Calculated properties

At the MVS level, substitutional Sb on the Si site in Heusler MnCo2Si (space group Fm-3m, #225) (1 out of 8) shows an electronic DOS in a window of about ±0.4 eV centered on the Fermi energy of 0.434 states/eV per atom, a spin polarization around the Fermi energy of 15.33 %, a total spin magnetic moment of the cell of 41.34 Bohr magnetons and a largest on-site spin moment of 3.325 Bohr magnetons.

According to rVV10, the neutral S vacancy (site 1 of 3) in ordered TiPtS1.5Se2.5 (space group Pm, #6) (supercell of 24 atoms) has an electronic DOS in a window of about ±0.4 eV centered on the Fermi energy of 0.442 states/eV per atom.